First-principles data

Al8Ir (I4/mmm), (110)-plane biaxial strain: -0.75%
functional: HISS
calculated bandgap: 0.00 eV

MoNb2V3 (R-3m), (0001)-plane biaxial strain: -2%
functional: HSE06
calculated bandgap: 0.00 eV